First-principles data

Task: estimate the vdW-DF2 result for AlGaIn2P4 in R3m, No. 160 ([11-20] axis strained by +2.4%, remaining dimensions unchanged).
Answer: electron effective mass 0.09 electron masses

Task: estimate the DFT-LDA result for SnSiO4 in P-421m, No. 113.
Answer: electron effective mass 0.29 electron masses

Task: estimate the r²SCAN result for Ti2ZrHfBa4O12 in Amm2, No. 38 ((100) biaxial strain, ε = +1%).
Answer: electron effective mass 0.89 electron masses

Task: estimate the GGA-PBEsol result for AlInCdO4 in R3m, No. 160 ((11-20) biaxial strain, ε = +0.8%).
Answer: electron effective mass 0.21 electron masses

Task: estimate the r2SCAN+D3(BJ) result for Al2Ga6TeSe7 in P3m1, No. 156 ((10-10) biaxial strain, ε = -1%).
Answer: electron effective mass 0.45 electron masses

Q: What does GGA-PBEsol give for TaBiCa2O6 in Pmm2, No. 25 (remark: doubtful)?
A: The electron effective mass is 2.39 electron masses.

Task: estimate the GGA-PBEsol result for Al2YLaO6 in I-42m, No. 121 (uniaxial strain ∥ [100]: -1.2%).
Answer: electron effective mass 0.62 electron masses

Task: estimate the r²SCAN result for a 2D form of GeSb2S2Te2 (biaxial in-plane strain ε = +1.6%).
Answer: electron effective mass 0.13 electron masses

Q: What does mBJ give for B2NAs in P-6m2, No. 187 (lattice fixed to that of B2NP)?
A: The electron effective mass is 0.07 electron masses.

Task: estimate the GGA-PBE result for AlIn2ScO6 in P-6m2, No. 187.
Answer: electron effective mass 0.27 electron masses

Task: estimate the GGA-PBEsol result for TiHfO4 in Pc, No. 7 ((010) biaxial strain, ε = -0.5%) (remark: doubtful).
Answer: electron effective mass 2.90 electron masses

Task: estimate the RPBE result for Ga2Se3 in P6122, No. 178 (external pressure of 6 GPa).
Answer: electron effective mass 0.35 electron masses

Task: estimate the GGA-PBEsol result for Al6Sb5As in Pm, No. 6.
Answer: electron effective mass 0.13 electron masses

Q: What does GGA-PBEsol give for a 2D form of PbO?
A: The electron effective mass is 0.37 electron masses.

Task: estimate the GGA-PBE result for AuAsO2 in R-3m, No. 166.
Answer: electron effective mass 0.42 electron masses

Q: What does GGA-PBE give for AlGa2LuO6 in R3, No. 146?
A: The electron effective mass is 0.30 electron masses.